Calculated properties

| crystal | space group | method | remark | result |
|---|---|---|---|---|
| monoclinic CdSbP | C2, #5 | PET-OMat-S (machine-learned potential) | without LO-TO splitting | highest Γ-point phonon frequency 413 cm⁻¹ |
| tetragonal NbF4 (niobium tetrafluoride) | I4/mmm, #139 | TASK | - | near-Fermi-level density of states (DOS, window half-width ≈ 0.2 eV) 0.320 states/eV per atom |
| orthorhombic Sn2InAg4Sb | Pmm2, #25 | r²SCAN+rVV10 | - | V/N 21.6 Å^3/atom |
| Al3BAs4 | Cm | r2SCAN meta-GGA | - | calculated density 3.970 g/cm^3; average nearest-neighbor distance ⟨dNN⟩ 2.276 angstrom; b-axis lattice constant 3.844 angstrom; unit cell dimension c 6.738 angstrom; interaxial angle β in the conventional cell 99.50 °; average of the 4 shortest interatomic distances from the Al site 2.438 angstrom |